First-principles data

Within r²SCAN+rVV10, a surface Al atom (bonded to 3 N, and to N of the adsorbate; level with the adsorbate-free surface's top heavy atom; one of 3 alike) beside the adsorbed product of the step Ti(NMe2)4 → Ti(NMe2)3* + NMe2* on AlN(10$\bar{1}$0) (clean surface) (coverage 1.08 × 10¹⁴ cm⁻²) (remark: the product may have lower forms) is found to have a shortest bond length Al-N of 1.86 Å, a longest bond length Al-N of 1.90 Å and a bond length Al-N (to the adsorbate) of 1.91 Å.

An antimony–nitrogen defect pair (Sb$_{\mathrm{Si}}$–N$_{\mathrm{i}}$) in Si (silicon) (minimum-energy configuration at every charge state) was studied in r2SCAN, where its relaxation volume (charge 0) equals 19.0 Å³, its slope of the formation energy with tensile biaxial strain in the (001) plane (charge 0, minimum over orientations) equals -174 meV/%, its slope of the formation energy with tensile biaxial strain in the (001) plane (charge 0, maximum over orientations) equals -89 meV/%, its slope of the formation energy with tensile strain under uniaxial stress along [110] (charge 0, minimum over orientations) equals -120 meV/% and its slope of the formation energy with tensile strain under uniaxial stress along [110] (charge 0, maximum over orientations) equals -16 meV/%.

Within r2SCAN, hafnium at the silicon position (Hf$_{\mathrm{Si}}$) in Ni$_3$Si (trinickel silicide) (Pm$\bar{3}$m, No. 221) (remark: not checked against measurements) is found to have a solution energy (against bulk Hf and bulk Si) of 0.53 eV.

An In atom (bonded to 6 O at 2.12 to 2.34 Å) in In$_2$O$_3$ with an amorphous structure (undefected host, quenched structure no. 7) was studied in r²SCAN with semicore states (remark: such values missed their lab check, which had only other elements; a learned potential made the glass), where its quadrupole coupling C_Q of ¹¹⁵In equals 172 MHz.